Calculated properties

| Crystal | Space group | Case | Method | Calculated band gap [eV] |
|---|---|---|---|---|
| B2 Ti1 W1(110) slab | Amm2 | thickness t = 6.6 Å | WC | 0.00 |